Calculated properties

Within r2SCAN, an O vacancy with added H near the interface of amorphous Al2O3 on β-Ga2O3(-201) (3.3 Å deep, β-Ga2O3 side of interface 1) (remark: one site in one model; not checked against measurements) is found to have a binding energy (positive if bound) relative to interstitial H 4.3 Å into the β-Ga2O3 (Fermi level at mid-gap of β-Ga2O3) of -0.09 eV and a binding energy (positive if bound) relative to interstitial H 4.3 Å into the β-Ga2O3 (Fermi level at the CBM of β-Ga2O3) of 1.15 eV.